DFT results

r2SCAN predicts that ZrAgGa2 in P4/mmm has a basal-plane ρλ of 18.61 10⁻¹⁶ Ω m² and a c-axis resistivity–mean free path product of 10.35 10⁻¹⁶ Ω m².
r2SCAN gives hcp elemental cadmium (at 1.5 GPa) a basal-plane ρλ of 12.33 10⁻¹⁶ Ω m² and a c-axis resistivity–mean free path product of 11.92 10⁻¹⁶ Ω m².
SG4 predicts that La₂PTe in R-3m has a basal-plane ρλ of 18.84 10⁻¹⁶ Ω m² and a c-axis resistivity–mean free path product of 35.97 10⁻¹⁶ Ω m².
PBEsol gives B2 ruthenium monoaluminide (uniaxial strain ∥ [111]: -4.5%) a basal-plane ρλ of 5.527 10⁻¹⁶ Ω m², a c-axis resistivity–mean free path product of 5.487 10⁻¹⁶ Ω m², a strain energy of 33.79 meV/atom and an axial stress under uniaxial loading (tensile positive) of -19.34 GPa.
PBEsol predicts that osmium monoboride (OsB) in I4₁md has a basal-plane ρλ of 9.280 10⁻¹⁶ Ω m² and a c-axis resistivity–mean free path product of 8.452 10⁻¹⁶ Ω m².
r2SCAN gives NiCu3 in I4/mmm a basal-plane ρλ of 8.670 10⁻¹⁶ Ω m² and a c-axis resistivity–mean free path product of 7.388 10⁻¹⁶ Ω m².
PBEsol predicts that B₂Cu₃Y in P6/mmm has a basal-plane ρλ of 9.068 10⁻¹⁶ Ω m², a c-axis resistivity–mean free path product of 7.066 10⁻¹⁶ Ω m², an isotropic Poisson ratio (VRH) of 0.295, a speed of sound (longitudinal, polycrystalline) of 6.175 km s⁻¹, a transverse wave speed cT in a polycrystalline solid of 3.330 km s⁻¹ and a Debye temperature (elastic) of 487.7 K.
LDA predicts that B1 zirconium(III) nitride ((111) in-plane biaxial strain of +1.5%) has a basal-plane ρλ of 6.667 10⁻¹⁶ Ω m², a c-axis resistivity–mean free path product of 6.658 10⁻¹⁶ Ω m², a strain energy of 6.653 meV/atom and an average in-plane stress (σxx + σyy)/2 (tensile > 0) of 6.428 GPa.